Calculated properties

GGA-PBEsol run on monoclinic sodium hydroxide, (010) biaxial strain, ε∥ = +2.25%, ε⊥ = 0 finished: lowest optical phonon at the zone centre (negative if imaginary) = -325.9 cm⁻¹, mean electronic relative permittivity = 2.419, long-wavelength refractive index (mean over directions) = 1.555; vs experiment: unstrained NaOH (orthorhombic, Cmcm): refractive index = 1.47 (at 589 nm, middle principal value)
GGA-PBE run on NaNbS2 (P6_3/mmc, hexagonal), ε_biax = -1.5% in the (0001) plane finished: lowest optical phonon at the zone centre (negative if imaginary) = 52.00 cm⁻¹
PET-MAD-S 1.6 (machine-learned potential) run on CaF2-type cobalt disilicide, +4.5% [001]/[110] shear strain finished: lowest optical phonon at the zone centre (negative if imaginary) = 294.6 cm⁻¹
PET-OMat-S (machine-learned potential) run on cubic perovskite calcium zirconium oxide, pressure: 1.5 GPa finished: lowest optical phonon at the zone centre (negative if imaginary) = -169.3 cm⁻¹
GGA-PBEsol run on Ba2ZrPbO6 (Fm-3m, cubic), (111) biaxial strain, ε∥ = +2%, ε⊥ = 0 finished: lowest optical phonon at the zone centre (negative if imaginary) = -97.28 cm⁻¹, mean electronic relative permittivity = 5.353, long-wavelength refractive index (mean over directions) = 2.314
PET-MAD-S 1.6 (machine-learned potential) run on BaCdF2Cl2 (R-3m, rhombohedral) finished: lowest optical phonon at the zone centre (negative if imaginary) = -61.97 cm⁻¹
DFT-LDA run on Al3P2As (I-4m2) finished: lowest optical phonon at the zone centre (negative if imaginary) = 102.9 cm⁻¹, mean electronic relative permittivity = 8.695, long-wavelength refractive index (mean over directions) = 2.949
PET-MAD-S 1.6 (machine-learned potential) run on ordered Cd0.25Hg0.75Se (P-43m, cubic) finished: lowest optical phonon at the zone centre (negative if imaginary) = 12.68 cm⁻¹